First-principles data

r2SCAN meta-GGA gives a Zn atom (bonded to 4 O; 3.86 Å from the defect) at an O vacancy (charge +2; the missing O was bonded to 1 In, 1 Ga and 2 Zn; nearest metals Zn at 2.1 Å, Zn at 2.3 Å, Ga at 2.3 Å, In at 2.6 Å and Ga at 2.9 Å) in amorphous In-Ga-Zn oxide (In:Ga:Zn = 1:1:4) (remark: not checked against measurements; a learned potential made the glass; without the cell's charged background, about 0.2 eV higher per unit of positive charge; with the core hole its sign may differ) an initial-state chemical shift of the Zn 1s binding energy from its mean in the defect-free film of -0.25 eV and an initial-state Zn 1s core-level binding energy shift relative to the same atom in the defect-free structure of -0.11 eV.

r2SCAN meta-GGA predicts that a Zn atom (neighbours O at 1.93, 1.93, 2.05 and 2.25 Å; nearest metal Ga at 3.03 Å; 3.75 Å from the defect) at interstitial H (charge +1; as a hydroxyl; nearest metals Ga at 2.5 Å, Ga at 2.6 Å, Ga at 2.7 Å, Zn at 2.9 Å and Ga at 2.9 Å) in Ga-Zn-O in the amorphous phase (Ga:Zn at. ratio 2:1) (remark: not checked against measurements; a learned potential made the glass; includes a lasting rearrangement of the glass; without the cell's charged background, about 0.2 eV higher per unit of positive charge; with the core hole its sign may differ) has an initial-state chemical shift of the Zn 1s binding energy from its mean in the defect-free film of 0.29 eV and an initial-state Zn 1s core-level binding energy shift relative to the same atom in the defect-free structure of 0.42 eV.

r2SCAN meta-GGA gives a Zn atom (bonded to 4 O; 3.24 Å from the defect) at an O vacancy holding one H (charge +1; as H on metal; the missing O was bonded to 2 In, 1 Ga and 1 Zn; nearest metals Ga at 1.7 Å, In at 2.2 Å, In at 2.5 Å, Zn at 2.5 Å and Ga at 3.2 Å) in amorphous phase of In-Ga-Zn-O with 2:1:3 cation stoichiometry (remark: not checked against measurements; a learned potential made the glass; without the cell's charged background, about 0.2 eV higher per unit of positive charge; with the core hole its sign may differ) an initial-state chemical shift of the Zn 1s binding energy from its mean in the defect-free film of 0.52 eV and an initial-state Zn 1s core-level binding energy shift relative to the same atom in the defect-free structure of 0.05 eV.

r2SCAN meta-GGA predicts that a Zn atom (bonded to 4 O; 2.57 Å from the defect) at interstitial H (charge +1; as a hydroxyl; nearest metals Zn at 2.4 Å, Zn at 2.4 Å, Zn at 2.6 Å, Zn at 2.6 Å and In at 2.7 Å) in In-Zn-O in the amorphous phase (In:Zn at. ratio 1:5) (remark: not checked against measurements; a learned potential made the glass; without the cell's charged background, about 0.2 eV higher per unit of positive charge; with the core hole its sign may differ) has an initial-state chemical shift of the Zn 1s binding energy from its mean in the defect-free film of 0.21 eV and an initial-state Zn 1s core-level binding energy shift relative to the same atom in the defect-free structure of 0.10 eV.

r2SCAN meta-GGA predicts that a Zn atom (bonded to 3 O and 1 H; to 4 O without the defect; 1.73 Å from the defect) at an O vacancy holding one H (charge -1; as H on metal; the missing O was bonded to 2 In and 2 Zn; nearest metals Zn at 1.7 Å, Zn at 2.0 Å, In at 2.1 Å, In at 2.1 Å and In at 3.1 Å) in amorphous phase of In-Ga-Zn-O with 1:1:2 cation stoichiometry (remark: not checked against measurements; a learned potential made the glass; it may ionize in a larger cell; metals trap two of the electrons, and in HSE06 such forms are almost never as stable as charge +1; without the cell's charged background, about 0.2 eV higher per unit of positive charge; with the core hole its sign may differ) has an initial-state chemical shift of the Zn 1s binding energy from its mean in the defect-free film of 0.39 eV and an initial-state Zn 1s core-level binding energy shift relative to the same atom in the defect-free structure of 0.57 eV.

r2SCAN meta-GGA gives a Zn atom (neighbours O at 1.89, 1.92, 2.04 and 2.06 Å; nearest metal Zn at 2.51 Å; 1.93 Å from the defect) at an O vacancy (charge +2; the missing O was bonded to 1 Ga and 2 Zn; nearest metals Zn at 1.9 Å, Ga at 2.2 Å, Zn at 2.6 Å, Ga at 3.2 Å and Ga at 3.9 Å) in Ga-Zn-O in the amorphous phase (Ga:Zn at. ratio 1:2) (remark: not checked against measurements; a learned potential made the glass; includes a lasting rearrangement of the glass; without the cell's charged background, about 0.2 eV higher per unit of positive charge; with the core hole its sign may differ) an initial-state chemical shift of the Zn 1s binding energy from its mean in the defect-free film of 0.61 eV and an initial-state Zn 1s core-level binding energy shift relative to the same atom in the defect-free structure of 0.69 eV.

r2SCAN meta-GGA gives a Zn atom (bonded to 4 O; 2.41 Å from the defect) at interstitial H (charge +1; as a hydroxyl; nearest metals Zn at 2.3 Å, Zn at 2.4 Å, In at 2.5 Å, Zn at 2.5 Å and Zn at 2.6 Å) in In-Zn-O in the amorphous phase (In:Zn at. ratio 1:2) (remark: not checked against measurements; a learned potential made the glass; without the cell's charged background, about 0.2 eV higher per unit of positive charge; with the core hole its sign may differ) an initial-state chemical shift of the Zn 1s binding energy from its mean in the defect-free film of -0.19 eV and an initial-state Zn 1s core-level binding energy shift relative to the same atom in the defect-free structure of 0.14 eV.

r2SCAN meta-GGA gives a Zn atom (neighbours O at 1.91, 1.96, 1.98 and 1.99 Å; nearest metal Zn at 2.71 Å; 2.54 Å from the defect) at interstitial H (charge +1; as a hydroxyl; nearest metals Zn at 2.5 Å, Zn at 2.5 Å, Zn at 2.6 Å, Ga at 3.1 Å and In at 3.6 Å) in amorphous phase of In-Ga-Zn-O with 1:3:6 cation stoichiometry (remark: not checked against measurements; a learned potential made the glass; includes a lasting rearrangement of the glass; without the cell's charged background, about 0.2 eV higher per unit of positive charge; with the core hole its sign may differ) an initial-state chemical shift of the Zn 1s binding energy from its mean in the defect-free film of 0.56 eV and an initial-state Zn 1s core-level binding energy shift relative to the same atom in the defect-free structure of 0.47 eV.

r2SCAN meta-GGA gives a Zn atom (bonded to 4 O; 3.12 Å from the defect) at an O vacancy with one H 3.9 Å away (charge -1; as H on metal; the missing O was bonded to 1 In and 2 Ga; the metals nearest to the vacant site are In at 1.4 Å, Ga at 1.7 Å, Zn at 2.2 Å, Ga at 2.8 Å and Zn at 3.6 Å) in amorphous phase of In-Ga-Zn-O with 1:2:1 cation stoichiometry (remark: not checked against measurements; a learned potential made the glass; metals trap two of the electrons, and in HSE06 such forms are almost never as stable as charge +1; without the cell's charged background, about 0.2 eV higher per unit of positive charge; with the core hole its sign may differ) an initial-state chemical shift of the Zn 1s binding energy from its mean in the defect-free film of -0.16 eV and an initial-state Zn 1s core-level binding energy shift relative to the same atom in the defect-free structure of 0.30 eV.

r2SCAN meta-GGA predicts that a Zn atom (bonded to 5 O; 2.88 Å from the defect) at interstitial H (charge +1; as a hydroxyl; nearest metals Zn at 2.3 Å, In at 2.6 Å, Ga at 2.8 Å, Zn at 2.9 Å and Ga at 2.9 Å) in amorphous phase of In-Ga-Zn-O with 1:3:2 cation stoichiometry (remark: not checked against measurements; a learned potential made the glass; includes a lasting rearrangement of the glass; without the cell's charged background, about 0.2 eV higher per unit of positive charge; with the core hole its sign may differ) has an initial-state chemical shift of the Zn 1s binding energy from its mean in the defect-free film of -0.68 eV and an initial-state Zn 1s core-level binding energy shift relative to the same atom in the defect-free structure of -0.05 eV.

r2SCAN meta-GGA predicts that a Zn atom (bonded to 5 O; 3.36 Å from the defect) at an O vacancy holding two H (charge 0; as two H on metals; the missing O was bonded to 3 In and 1 Zn; nearest metals In at 1.7 Å, Zn at 2.3 Å, In at 2.4 Å, In at 2.7 Å and In at 3.6 Å) in amorphous In-Zn oxide (In:Zn = 1:3) (remark: not checked against measurements; a learned potential made the glass; with the core hole its sign may differ) has an initial-state chemical shift of the Zn 1s binding energy from its mean in the defect-free film of -0.07 eV and an initial-state Zn 1s core-level binding energy shift relative to the same atom in the defect-free structure of 0.12 eV.

r2SCAN meta-GGA gives a Zn atom (bonded to 4 O and 1 H; to 4 O without the defect; 1.78 Å from the defect) at an O vacancy holding one H (charge +1; as H on metal; the missing O was bonded to 1 Ga and 2 Zn; nearest metals Zn at 1.6 Å, Zn at 1.9 Å, Ga at 2.8 Å, Ga at 3.2 Å and Ga at 3.4 Å) in amorphous Ga-Zn oxide (Ga:Zn = 1:1) (remark: not checked against measurements; a learned potential made the glass; includes a lasting rearrangement of the glass; without the cell's charged background, about 0.2 eV higher per unit of positive charge; with the core hole its sign may differ) an initial-state chemical shift of the Zn 1s binding energy from its mean in the defect-free film of 0.29 eV and an initial-state Zn 1s core-level binding energy shift relative to the same atom in the defect-free structure of 0.52 eV.

r2SCAN meta-GGA predicts that a Zn atom (bonded to 4 O; 3.95 Å from the defect) at an O vacancy holding one H (charge -1; as H on metal; the missing O was bonded to 2 Ga and 1 Zn; nearest metals Ga at 1.4 Å, Zn at 1.9 Å, Ga at 2.3 Å, Ga at 3.0 Å and Zn at 3.4 Å) in InGaZnO4 (amorphous) (remark: not checked against measurements; a learned potential made the glass; it may ionize in a larger cell; metals trap two of the electrons, and in HSE06 such forms are almost never as stable as charge +1; without the cell's charged background, about 0.2 eV higher per unit of positive charge; with the core hole its sign may differ) has an initial-state chemical shift of the Zn 1s binding energy from its mean in the defect-free film of -0.13 eV and an initial-state Zn 1s core-level binding energy shift relative to the same atom in the defect-free structure of -0.25 eV.

r2SCAN meta-GGA gives a Zn atom (bonded to 4 O; 3.84 Å from the defect) at an O vacancy (charge 0; the missing O was bonded to 3 Ga and 1 Zn; nearest metals Ga at 1.4 Å, Ga at 1.8 Å, Zn at 2.6 Å, Ga at 2.8 Å and Ga at 3.5 Å) in amorphous Ga-Zn oxide (Ga:Zn = 5:1) (remark: not checked against measurements; a learned potential made the glass; includes a lasting rearrangement of the glass; with the core hole its sign may differ) an initial-state chemical shift of the Zn 1s binding energy from its mean in the defect-free film of 0.06 eV and an initial-state Zn 1s core-level binding energy shift relative to the same atom in the defect-free structure of -0.03 eV.

r2SCAN meta-GGA predicts that a Zn atom (bonded to 3 O; to 4 O without the defect; 2.25 Å from the defect) at an O vacancy holding two H (charge +2; as one H on metal and a hydroxyl; the missing O was bonded to 4 Zn; nearest metals Zn at 1.9 Å, Zn at 1.9 Å, Zn at 2.3 Å, Zn at 2.9 Å and Zn at 3.1 Å) in Ga-Zn-O in the amorphous phase (Ga:Zn at. ratio 1:5) (remark: not checked against measurements; a learned potential made the glass; without the cell's charged background, about 0.2 eV higher per unit of positive charge; with the core hole its sign may differ) has an initial-state chemical shift of the Zn 1s binding energy from its mean in the defect-free film of 0.67 eV and an initial-state Zn 1s core-level binding energy shift relative to the same atom in the defect-free structure of 0.95 eV.

r2SCAN meta-GGA predicts that a Zn atom (bonded to 4 O; to 3 O without the defect; 3.40 Å from the defect) at an O vacancy holding one H (charge +1; as H on metal; the missing O was bonded to 2 In and 2 Zn; nearest metals Zn at 1.5 Å, In at 2.2 Å, In at 2.3 Å, Zn at 2.3 Å and Zn at 3.4 Å) in amorphous phase of In-Ga-Zn-O with 3:1:1 cation stoichiometry (remark: not checked against measurements; a learned potential made the glass; without the cell's charged background, about 0.2 eV higher per unit of positive charge; with the core hole its sign may differ) has an initial-state chemical shift of the Zn 1s binding energy from its mean in the defect-free film of 0.04 eV and an initial-state Zn 1s core-level binding energy shift relative to the same atom in the defect-free structure of -0.78 eV.

r2SCAN meta-GGA predicts that a Zn atom (bonded to 4 O; 3.59 Å from the defect) at interstitial H (charge -1; as H on metal; nearest metals Zn at 1.6 Å, Zn at 1.7 Å, In at 2.9 Å, In at 3.3 Å and Zn at 3.6 Å) in In-Zn-O in the amorphous phase (In:Zn at. ratio 2:1) (remark: not checked against measurements; a learned potential made the glass; usually not the lowest form at this charge; includes a lasting rearrangement of the glass; without the cell's charged background, about 0.2 eV higher per unit of positive charge; with the core hole its sign may differ) has an initial-state chemical shift of the Zn 1s binding energy from its mean in the defect-free film of -0.23 eV and an initial-state Zn 1s core-level binding energy shift relative to the same atom in the defect-free structure of -0.21 eV.

r2SCAN meta-GGA gives a Zn atom (neighbours O at 1.90, 1.90 and 1.94 Å; H at 1.84 Å; nearest metal Ga at 2.92 Å; 1.84 Å from the defect) at an O vacancy holding two H (charge +2; as one H on metal and a hydroxyl; the missing O was bonded to 1 In and 2 Zn; nearest metals Zn at 1.9 Å, Zn at 2.0 Å, In at 2.1 Å, In at 3.3 Å and Ga at 3.4 Å) in amorphous phase of In-Ga-Zn-O with 3:1:2 cation stoichiometry (remark: not checked against measurements; a learned potential made the glass; without the cell's charged background, about 0.2 eV higher per unit of positive charge; with the core hole its sign may differ) an initial-state chemical shift of the Zn 1s binding energy from its mean in the defect-free film of 0.77 eV and an initial-state Zn 1s core-level binding energy shift relative to the same atom in the defect-free structure of 1.16 eV.

r2SCAN meta-GGA predicts that a Zn atom (bonded to 4 O; 2.79 Å from the defect) at an O vacancy (charge +2; the missing O was bonded to 1 In and 2 Ga; nearest metals Ga at 2.3 Å, Ga at 2.4 Å, In at 2.6 Å, Zn at 2.8 Å and Ga at 3.1 Å) in amorphous phase of In-Ga-Zn-O with 2:3:1 cation stoichiometry (remark: not checked against measurements; a learned potential made the glass; includes a lasting rearrangement of the glass; without the cell's charged background, about 0.2 eV higher per unit of positive charge; with the core hole its sign may differ) has an initial-state chemical shift of the Zn 1s binding energy from its mean in the defect-free film of -0.10 eV and an initial-state Zn 1s core-level binding energy shift relative to the same atom in the defect-free structure of -0.12 eV.

r2SCAN meta-GGA gives a Zn atom (bonded to 4 O; 3.76 Å from the defect) at an O vacancy holding one H (charge -1; as H on metal; the missing O was bonded to 3 In and 1 Zn; nearest metals In at 2.0 Å, In at 2.0 Å, Zn at 2.3 Å, In at 2.5 Å and In at 3.7 Å) in amorphous In-Ga-Zn oxide (In:Ga:Zn = 5:1:3) (remark: not checked against measurements; a learned potential made the glass; it may ionize in a larger cell; metals trap two of the electrons, and in HSE06 such forms are almost never as stable as charge +1; without the cell's charged background, about 0.2 eV higher per unit of positive charge; with the core hole its sign may differ) an initial-state chemical shift of the Zn 1s binding energy from its mean in the defect-free film of 0.03 eV and an initial-state Zn 1s core-level binding energy shift relative to the same atom in the defect-free structure of 0.02 eV.

r2SCAN meta-GGA predicts that a Zn atom (bonded to 4 O; 2.21 Å from the defect) at an O vacancy holding two H (charge 0; as two H on metals; the missing O was bonded to 4 Zn; nearest metals Zn at 1.9 Å, Zn at 1.9 Å, Zn at 1.9 Å, Zn at 2.2 Å and Ga at 3.5 Å) in amorphous In-Ga-Zn oxide (In:Ga:Zn = 5:1:6) (remark: not checked against measurements; a learned potential made the glass; with the core hole its sign may differ) has an initial-state chemical shift of the Zn 1s binding energy from its mean in the defect-free film of 0.22 eV and an initial-state Zn 1s core-level binding energy shift relative to the same atom in the defect-free structure of 0.53 eV.

r2SCAN meta-GGA gives a Zn atom (bonded to 5 O; 2.64 Å from the defect) at interstitial H (charge +1; as a hydroxyl; nearest metals Ga at 2.3 Å, Ga at 2.4 Å, Zn at 2.5 Å, Zn at 2.6 Å and Ga at 3.1 Å) in amorphous phase of In-Ga-Zn-O with 1:4:1 cation stoichiometry (remark: not checked against measurements; a learned potential made the glass; without the cell's charged background, about 0.2 eV higher per unit of positive charge; with the core hole its sign may differ) an initial-state chemical shift of the Zn 1s binding energy from its mean in the defect-free film of 0.44 eV and an initial-state Zn 1s core-level binding energy shift relative to the same atom in the defect-free structure of 0.45 eV.

r2SCAN meta-GGA predicts that a Zn atom (bonded to 4 O; 2.95 Å from the defect) at interstitial H (charge -1; as a hydroxyl; nearest metals In at 2.6 Å, In at 2.6 Å, In at 2.8 Å, In at 2.9 Å and Zn at 2.9 Å) in amorphous In-Ga-Zn oxide (In:Ga:Zn = 10:1:1) (remark: not checked against measurements; a learned potential made the glass; metals trap two of the electrons, and in HSE06 such forms are almost never as stable as charge +1; includes a lasting rearrangement of the glass; without the cell's charged background, about 0.2 eV higher per unit of positive charge; with the core hole its sign may differ) has an initial-state chemical shift of the Zn 1s binding energy from its mean in the defect-free film of 0.26 eV and an initial-state Zn 1s core-level binding energy shift relative to the same atom in the defect-free structure of 0.20 eV.

r2SCAN meta-GGA predicts that a Zn atom (bonded to 3 O and 1 H; to 4 O without the defect; 1.78 Å from the defect) at an O vacancy holding two H (charge 0; as two H on metals; the missing O was bonded to 1 In, 1 Ga and 1 Zn; nearest metals Ga at 1.7 Å, Zn at 2.1 Å, In at 2.2 Å, Zn at 3.4 Å and Ga at 3.5 Å) in amorphous In-Ga-Zn oxide (In:Ga:Zn = 2:1:2) (remark: not checked against measurements; a learned potential made the glass; with the core hole its sign may differ) has an initial-state chemical shift of the Zn 1s binding energy from its mean in the defect-free film of 0.82 eV and an initial-state Zn 1s core-level binding energy shift relative to the same atom in the defect-free structure of 0.94 eV.